{"compound": "NbZrGe₂O₈", "space_group": "I-4m2", "method": "MACE-MPA-0 (machine-learned potential)", "E_f [eV/atom]": -2.4}
{"compound": "TaMoGeSi₃", "space_group": "P4mm", "method": "LDA", "calculated energy gap [eV]": 0.0}